DFT results

Calculations on H2 adsorbed on amorphous SiO2 with 4.1 OH per nm², carrying the product of O-H* + Mo(C6H6)2 → O-Mo(C6H6)(C6H6·H)* (lateral cell area 1.45 nm², under 10 Pa of gas) with transition-state theory on optB88-vdW//r2SCAN+rVV10 (remark: not checked against measurements; one patch of a glass that a learned potential made; the precursor's own reaction is doubtful; the slab has a lower form) yield a log10 of the fractional coverage of physisorbed or chemisorbed intact molecules in equilibrium with the gas at 250 °C, not counting reactions of -7.9. Calculations on HfI4 adsorbed on a full inhibitor layer of acetylacetone (enol) (bound by Hacac + NH2* → C5H7O2* + NH3; 3.4 per nm²) on amorphous Si3N4 surface with 4.3 NH2 nm⁻² and 4.3 NH nm⁻² (lateral cell area 1.16 nm², under 10 Pa of gas) with transition-state theory on optB88-vdW//r2SCAN+rVV10 (remark: not checked against measurements; one patch of a glass that a learned potential made; the slab has a lower form; with estimated vibrations) yield a log10 of the fractional coverage of physisorbed or chemisorbed intact molecules in equilibrium with the gas at 250 °C, not counting reactions of -1.4. With transition-state theory on optB88-vdW//r2SCAN+rVV10, we obtain for TaCl5 adsorbed on a full inhibitor layer of (dimethylamino)trimethylsilane (bound by SiMe3(NMe2) → SiC5H14N* + ½ H2; 2.0 per nm²) on bare W(110) (1.48 nm² cell, gas at 10 Pa) (remark: not checked against measurements; it binds more strongly between the inhibitors; with estimated vibrations) a log10 of the fractional coverage of physisorbed or chemisorbed intact molecules in equilibrium with the gas at 400 °C, not counting reactions of -8.6. Calculations on (1-ethyl-1,4-cyclohexadiene)(ethylbenzene)ruthenium adsorbed on a full inhibitor layer of (dimethylamino)trimethylsilane (bound by SiMe3(NMe2) → SiC5H14N* + ½ H2; 1.9 per nm²) on clean Ru(0001) surface (lateral cell area 1.57 nm², under 10 Pa of gas) with transition-state theory on r2SCAN+rVV10 (remark: not checked against measurements; with estimated vibrations) yield a log10 of the fractional coverage of physisorbed or chemisorbed intact molecules in equilibrium with the gas at 250 °C, not counting reactions of -12.8. With transition-state theory on rev-vdW-DF2//r2SCAN+rVV10, we obtain for tricarbonyl(cycloheptatriene)molybdenum adsorbed on a full inhibitor layer of (dimethylamino)trimethylsilane (bound by SiMe3(NMe2) + H* → SiC3H9* + C2H7N; 2.7 per nm²) on a-Al2O3 with an OH site density of 7.2 sites/nm² (lateral cell area 1.11 nm², under 10 Pa of gas) (remark: not checked against measurements; one patch of a glass that a learned potential made; the slab has a lower form; with estimated vibrations) a log10 of the fractional coverage of physisorbed or chemisorbed intact molecules in equilibrium with the gas at 250 °C, not counting reactions of -8.0.